Calculated properties

We ran one-shot HSE06 on r²SCAN+rVV10 orbitals and geometries on a freestanding (-111)-oriented monoclinic ZrO2 (P21/c) thin film with a thickness of 6 cation layers (bare slab, 2 Gd_Zr + 1 V_O per 44 Å² cell, Gd in the 2nd cation layer) (remark: the same calculation in r2SCAN+rVV10 missed its lab check; includes a move of the O vacancy to the surface) and found that its segregation energy from the film's middle (negative if favorable) is -0.512 eV per Gd.